Computed values

orthorhombic GaAl3 [Pmmm] | r2SCAN | Im ε_inter at ħω = 0.5 eV 152 | Im ε_inter at ħω = 0.75 eV 75 | Im ε_inter at ħω = 1 eV 32 | Im ε_inter at ħω = 1.25 eV 25 | Im ε_inter at ħω = 1.5 eV 45 | Im ε_inter at ħω = 2 eV 23